Calculated properties

Crystal, Case, Method, Mean Al-F bond length between added atoms and the substrate [Å]
"F-adsorbed CuAl2(110) (θ phase, Al-terminated, one adatom per supercell)", "cut with its top layer 1.35 Å above the next (Al) layer, termination variant 1, 163 Å² surface cell", DFT (r2SCAN), 1.86
single F adatom per surface supercell on the Al-terminated (111) face of CsCl-structured NiAl, 128 Å² surface cell, DFT (r2SCAN), 1.66